With r2SCAN, we obtain for a neutral Ga antisite on the In site (Ga$_{In}$) in InGa$_3$P$_2$As$_2$ (P3m1, trigonal) (supercell of 32 atoms) an average displacement of first-nearest-neighbor atoms away from the defect site of -0.124 Å and a displacement d$_{max}$ of the most displaced host atom of 0.154 Å.
With MS1, we obtain for a (100)-oriented surface of La$_2$Ni$_2$Zn (Immm, orthorhombic) (slab thickness = 8.6 Å) an electronic density of states near the Fermi level (within about 0.2 eV) of 0.918 states/eV per atom.
With LDA, we obtain for a (100)-oriented surface of CrAl$_4$ (I4/m, tetragonal) (slab thickness = 9.7 Å) (remark: doubtful: it includes the strain energy of another functional's geometry) a surface formation energy of 1.9 J m⁻².
With LDA, we obtain for PdNi2B (Cmcm) an electronic density of states near the Fermi level (within about 0.2 eV) of 0.625 states/eV per atom.
With vdW-DF3-opt1, we obtain for the (100) surface of Ti2ZnAl3 (Cmmm) (5.8 Å film) (remark: doubtful: it includes the strain energy of another functional's geometry) a surface formation energy of 2.0 J m⁻².
With TM, we obtain for pyrite-type RuO$_2$ an electronic density of states near the Fermi level (within about 0.4 eV) of 0.532 states/eV per atom.
With r2SCAN, we obtain for a neutral C-site vacancy (v$_{C}$) (site 2 of 3) in Zr$_4$V$_2$C$_3$N$_3$ (P3m1, trigonal) (supercell of 36 atoms) (remark: doubtful) an electronic density of states near the Fermi level (within about 0.4 eV) of 0.358 states/eV per atom, a spin polarization around the Fermi energy of 34.96 %, a net spin magnetisation per cell of 6.642 μB and a maximum local spin moment of 1.554 μB.
Calculations on neutral interstitial P (P$_{i}$) in In$_7$N$_2$PAs$_4$ (Imm2, orthorhombic) (supercell size: 28 atoms, reference: pure elements) with r²SCAN+rVV10 (remark: doubtful: it includes the strain energy of another functional's geometry) yield an E$_{form}$ of 0.4 eV.